Computed values

| formula | symmetry | functional | result |
|---|---|---|---|
| orthorhombic YVSb3 | Pbcm | r2SCAN meta-GGA | largest spin moment within a sphere 2.02 μB; mean spin splitting in the top 1 eV of filled states 0.060 eV; mean spin splitting in the bottom 1 eV of empty states 0.086 eV; largest spin polarisation of a current 9 %; best other order less best altermagnet 1.7 meV per magnetic atom |
| tetragonal LaRuGa5 | P4/mmm | r2SCAN meta-GGA | interband ε2 (3 eV) 16; interband ε2 (5 eV) 9.6 |